DFT results

1. trigonal TiSeTe in P3m1, #156, sheet, 5 layers: DFT (LDA) (remark: doubtful) work function Φ 5.06 eV